Compound  Space group  Functional  Mean atomic volume [Å³ per atom]
Rh3Fe2Nb  P4/mmm  r2SCAN  13.8
Al3LuO6  P63/m  r2SCAN  9.6
SnCo  P4/nmm  r2SCAN  18.7
Al3AgO5  C2/m  r2SCAN  9.9